First-principles data

formula  space group  system  theory  remark  result
half-Heusler ScPtSb  -  (1 1 0) slab  DFT-r2SCAN  -  semilocal ionisation energy 4.06 eV; semilocal electron affinity 3.31 eV
CaHg2O2  C2/m  -  DFT-r2SCAN  -  density 8.55 g/cm³; cohesive energy 3.25 eV/atom
La₁₇ScZn₁₈Si₁₈  P-62m  -  DFT-PBEsol  -  computed band gap 0.0 eV
In11Si12AsSe36  P321  -  HSE06+D3  -  net magnetic moment 0.0 μB per atom
Cs₃CaMgZnAs₃  Aem2  -  G₀W₀@r2SCAN  -  computed band gap by G0W0 2.13 eV
KSn₆Ge₂₄MoTe₃₂  R3m  -  r2SCAN+rVV10  the magnetic order is undecided  largest atomic moment 2.24 μB; magnetisation 0.02 T; lead of parallel spins over the best other order 0.0 meV per magnetic atom
Li2CuAl  Pmmm  (111) surface  DFT-PBEsol  -  surface energy 0.8 J/m²
Ca₂NiCl₂  P-3m1  -  r2SCAN+rVV10  -  net magnetic moment 0.0 μB per atom
rutile PbO₂  -  (1 0 1) slab  r2SCAN+rVV10  -  surface energy 1.2 J/m²
PbBO3  R-3  (0001) surface  DFT-r2SCAN  -  surface energy 0.4 J/m²
RuMo₂Te₄  P-1  -  r2SCAN+rVV10  -  formation energy -0.4 eV per atom
Y₂Sc₂O  P4/mmm  -  r2SCAN+rVV10  -  density 4.36 g/cm³; energy above competing phases 74 meV/atom; cohesive energy 5.23 eV/atom; states at Fermi level 1.02 per eV per atom
K₃Al₂F₉  P6₃/m  -  r2SCAN+rVV10  -  density 2.09 g/cm³; cohesive energy 4.83 eV/atom
Zn2TaV3O12  P1  -  DFT-r2SCAN  -  net magnetic moment 0.0 μB per atom
SrNb₃F₉  P-1  -  DFT-r2SCAN  -  density 4.68 g/cm³; energy above competing phases 27 meV/atom; cohesive energy 5.46 eV/atom
Mg₁₃AlTe₇Se₇  R3  -  HSEsol  -  computed band gap 0.0 eV
B₃ON₂F  P2₁  -  r2SCAN+rVV10  -  shear modulus 27 GPa; Young's modulus 69 GPa
Sr₃VO₄(AsO₄)  R3  (10-11) slab  DFT-r2SCAN  a learned potential puts a cut that couldn't be used 0.07 J/m² lower  semilocal electron affinity 0.91 eV; semilocal ionisation energy 5.26 eV
ZnIn₂S₄  I-4  (1 0 0) slab  the study of adsorption in HSE06+D4 (starting from r2SCAN+rVV10's structures)  -  adsorption energy of H by HSE06+D4 0.02 eV
Ta₂Ru₃Cd₄  I4/mmm  -  DFT-r2SCAN  -  formation energy -0.2 eV per atom
Cu3GaAl10O18  P1  -  DFT-r2SCAN  -  density-of-states mass of the electrons 0.59 mₑ; density-of-states mass of the holes 12.94 mₑ; electrons' least distance to the next band, among the states near their edge 0.72 eV; electron mass in the lightest direction 0.47 mₑ; electron mass in the heaviest direction 0.71 mₑ; distance from the electrons' edge to the other spin's 0.00 eV
Be4TeSe3  Pmm2  -  r2SCAN+rVV10  -  computed band gap 2.3 eV
Co3Ni5  P-6m2  -  DFT-r2SCAN  -  density 9.23 g/cm³; energy above competing phases 28 meV/atom; cohesive energy 4.67 eV/atom; states at Fermi level 0.92 per eV per atom
Ac₂SbN  P2₁/m  -  DFT-r2SCAN  -  bulk modulus 57 GPa